{"formula": "ZnMnGa4S8", "sg": "C2", "xc": "HSE06", "calculated electronic band gap [eV]": 3.39}
{"formula": "Pb2GeBr6", "sg": "P-31m", "xc": "r²SCAN+rVV10", "calculated electronic band gap [eV]": 2.46}